Calculated properties

When V_O in amorphous In-Ga-Zn-O (In:Ga:Zn = 2:1:2 at. ratio) (161-atom sample no. 1) is calculated with r2SCAN + transition-state theory (remark: a learned potential made the glass; not checked against measurements; corrected for the glass's own relaxation), the Ea of defect diffusion in charge state +2, 100–400 °C is 1.42 eV and the log10 D0 (cm²/s), q = +2, 100–400 °C is -0.8.